Calculated properties

crystal & symmetry & system & method & remark & result \\
\hline
wurtzite GaN & P63mc & Au on Ga's site, in its lowest form at each charge & DD-r2SCAN & not checked against measurements & relaxation volume (charge 0) 7.7 Å³; slope of the formation energy with tensile biaxial strain in the (001) plane (charge 0) -187 meV/%; slope of the formation energy with tensile strain under uniaxial stress along [100] (charge 0, minimum over orientations) -117 meV/%; slope of the formation energy with tensile strain under uniaxial stress along [100] (charge 0, maximum over orientations) -36 meV/% \\
ZrSi2 (zirconium disilicide) & Cmcm & copper dopant on a silicon site, Si site, Wyckoff 4c, nearest neighbor Si, dNN = 2.60 Å & r²SCAN & - & relaxation volume (216-site supercell) -1.8 Å³; distance from the defect atom to the nearest Si atom 2.52 Å; Bader charge of the Cu defect atom -0.37 e \\
4H-carborundum & - & tantalum dopant on a silicon site, charge-state-specific ground-state geometry & r²SCAN & not checked against measurements & relaxation volume (charge 0) 8.4 Å³; slope of the formation energy with tensile biaxial strain in the (001) plane (charge 0) -279 meV/%; slope of the formation energy with tensile strain under uniaxial stress along [100] (charge 0, minimum over orientations) -118 meV/%; slope of the formation energy with tensile strain under uniaxial stress along [100] (charge 0, maximum over orientations) -99 meV/% \\
GaAs (gallium monoarsenide) & F-43m & Al_Ga at the (110) APB, after a lateral shift from the ideal structure, charge state 0 & r2SCAN (VASP) & - & relaxation volume (far from the fault) 0.0 Å³ \\
AlCu & C2/m & titanium dopant on a copper site, Cu 4i site having Al as its 1NN at 2.49 Å, cell setting with β = 125° & r²SCAN & - & relaxation volume (240-site supercell) 9.9 Å³; distance from the defect atom to the nearest Cu atom 2.58 Å; displacement of the Ti defect atom from the center of its site 0.15 Å; Bader charge of the Ti defect atom 0.92 e \\
L12 scandium trialuminide & - & aluminum on the scandium site & GGA-PBEsol & not checked against measurements & relaxation volume 0.8 Å³; slope of the formation energy with tensile biaxial strain in the (001) plane -7 meV/%; slope of the formation energy with tensile strain under uniaxial stress along [100] -3 meV/% \\
low quartz (silicon(IV) oxide) & - & gallium dopant on a silicon site, charge-state-specific ground-state geometry & HSE & not checked against measurements & relaxation volume (charge 0) 10.0 Å³ \\
fcc Ir & Fm-3m & Fe on Ir's site & RPBE & the same calculation in PBEsol missed its lab check & relaxation volume -1.9 Å³; slope of the formation energy with tensile biaxial strain in the (111) plane 60 meV/%; slope of the formation energy with tensile strain under uniaxial stress along [100] 18 meV/% \\
Al & Fm-3m & Pd on Al's site next to a vacancy of Al, in the lowest form on its migration path & RPBE & a rival form or path lies close; the same calculation in PBEsol missed its lab check & relaxation volume -9.8 Å³ \\
Si (elemental silicon) & - & carbon interstitial adjacent to gallium on a lattice site, charge-state-specific ground-state geometry & HSE & - & relaxation volume (charge -1, Fermi level at the valence band top) 10.2 Å³; relaxation volume (charge -1, Fermi level at the conduction band bottom) 13.1 Å³; slope of the formation energy with tensile biaxial strain in the (001) plane (charge -1, Fermi level at the valence band top, minimum over orientations) -169 meV/%; slope of the formation energy with tensile biaxial strain in the (001) plane (charge -1, Fermi level at the valence band top, maximum over orientations) 103 meV/%; slope of the formation energy with tensile strain under uniaxial stress along [110] (charge -1, Fermi level at the valence band top, minimum over orientations) -117 meV/%; slope of the formation energy with tensile strain under uniaxial stress along [110] (charge -1, Fermi level at the valence band top, maximum over orientations) 108 meV/% \\
Ta & Im-3m & Si on Ta's site next to a vacancy of Ta, in the lowest form on its migration path & r²SCAN & a rival form or path lies close; the same calculation in PBEsol missed its lab check & relaxation volume -13.9 Å³ \\
AlCu3 & Pmmn & vacancy on the copper sublattice, 4e Cu sublattice, a axis shorter than b axis & r²SCAN & - & relaxation volume (192-site supercell) -3.4 Å³; distance from the vacant site to the nearest Al atom 2.51 Å \\